{"compound": "trigonal MoW₂SnS₈", "space_group": "P3m1", "system": "-2% axial strain in the [11-20] direction", "method": "rev-vdW-DF2", "mean density of states in a window of roughly ±0.4 eV centred on EF [states/eV per atom]": 0.081}
{"compound": "monoclinic CoMnSb₂As₂", "space_group": "Pm", "system": "shear strain of +3.6% between the [010] and [001] directions", "method": "DFT (PBE)", "total magnetic moment per atom [μB/atom]": 0.34}
{"compound": "orthorhombic WNb₂HfN₄", "space_group": "Pmm2", "system": "+0.5% biaxial strain parallel to (001)", "method": "PET-MAD-S 1.6 (machine-learned potential)", "strain energy per atom [meV per atom]": 0.906, "⟨σ∥⟩ (tension positive) [GPa]": 2.689}
{"compound": "monoclinic Sn₃Si₂GeO₁₂", "space_group": "P2", "system": "at 10 GPa", "method": "DFT (PBE)", "effective mass of electrons [m_0]": 0.33}
{"compound": "trigonal Al₄Ga₂NSb₅", "space_group": "P3m1", "method": "DFT (PBEsol)", "formation energy per atom [eV per atom]": 0.04}
{"compound": "hexagonal VCrS₄", "space_group": "P-6m2", "system": "+1.5% biaxial strain parallel to (0001)", "method": "PBE+D3(BJ)", "volume [Å³ per atom]": 16.3}
{"compound": "hexagonal MoRuP", "space_group": "P-62m", "method": "optB88-vdW", "remark": "doubtful: it includes the strain energy of another functional's geometry", "formation energy per atom [eV per atom]": -0.16}
{"compound": "tetragonal Ga₆P₅As", "space_group": "P-4m2", "system": "+1% axial strain in the [100] direction", "method": "HSE06@PBE", "computed E_gap [eV]": 2.04}
{"compound": "cubic disodium oxide", "space_group": "Fm-3m", "method": "DFT (PBE)", "computed direct band gap [eV]": 1.899}
{"compound": "rhombohedral GaInS₂", "space_group": "R3m", "system": "lattice fixed to that of InGaSe₂", "method": "PBE+D3", "computed direct band gap [eV]": 0.463}
{"compound": "trigonal VTi₂CN₂", "space_group": "P3m1", "method": "DFT (PBE)", "formation energy per atom [eV per atom]": -1.28}
{"compound": "cubic CdNa₆Cl₈", "space_group": "Fm-3m", "method": "r²SCAN+D3(BJ)", "volume [Å³ per atom]": 22.8}
{"compound": "hexagonal tungsten monophosphide", "space_group": "P6₃/mmc", "method": "DFT (PBEsol)", "formation energy per atom [eV per atom]": 0.27}
{"compound": "monoclinic SnPdCu₂", "space_group": "P2₁/m", "system": "+0.5% biaxial strain parallel to (001)", "method": "DFT (PBEsol)", "volume [Å³ per atom]": 14.6}
{"compound": "orthorhombic TaSbO₅", "space_group": "Amm2", "method": "DFT (PBEsol)", "volume [Å³ per atom]": 13.8}
{"compound": "monoclinic Na₃HF₂", "space_group": "C2/m", "system": "+1.6% axial strain in the [100] direction", "method": "PET-OMAD-S (machine-learned potential)", "strain energy per atom [meV per atom]": 0.669, "applied uniaxial stress (σ > 0 for tension) [GPa]": 1.026}
{"compound": "hexagonal Mo₂SSe₃", "space_group": "P-6m2", "system": "-1.5% biaxial strain parallel to (0001)", "method": "PBE+D3(BJ)", "effective mass of electrons [m_0]": 0.60}
{"compound": "trigonal ZnCdTe₂", "space_group": "P3m1", "method": "DFT (PBE)", "volume [Å³ per atom]": 32.8}
{"compound": "tetragonal VTaSe₅", "space_group": "I4mm", "method": "DFT (PBE)", "mean density of states in a window of roughly ±0.2 eV centred on EF [states/eV per atom]": 0.703}
{"compound": "Al4TeSe2S", "space_group": "P3m1", "method": "PBE+D3(BJ)", "density ρ [g/cm^3]": 3.520, "mean nearest-neighbour (NN) spacing [Å]": 2.471, "cell length a [Å]": 3.770, "c-axis lattice parameter [Å]": 16.31, "average of the 4 shortest interatomic distances from the Al site [Å]": 2.498}
{"compound": "WMo2S6", "space_group": "P3m1", "system": "-2% uniaxial strain along [11-20]", "method": "PBE0@PBE", "computed direct band gap [eV]": 2.930}
{"compound": "orthorhombic Ge₂ZrSiO₆", "space_group": "Pmm2", "method": "DFT (PBEsol)", "cell length a [Å]": 3.808, "b [Å]": 7.161, "c-axis lattice parameter [Å]": 4.453, "density ρ [g/cm^3]": 4.931, "mean nearest-neighbour (NN) spacing [Å]": 1.858}
{"compound": "cubic HgBa", "space_group": "Pm-3m", "system": "+1% biaxial strain parallel to (001)", "method": "DFT (PBE)", "density ρ [g/cm^3]": 7.413, "mean nearest-neighbour (NN) spacing [Å]": 3.664, "shortest center-to-vertex distance in the Hg coordination polyhedron [Å]": 3.664, "maximum distance from Hg to its first-shell neighbors [Å]": 3.664, "lattice strain Δd/d0 of the (001) planes [%]": -0.641}
{"compound": "monoclinic MoZrN₂", "space_group": "C2/m", "system": "+0.8% biaxial strain parallel to (001)", "method": "DFT (PBEsol)", "remark": "doubtful: the average over energy may be far from the value at the Fermi level itself, and can even change the other way", "mean density of states in a window of roughly ±0.4 eV centred on EF [states/eV per atom]": 0.393}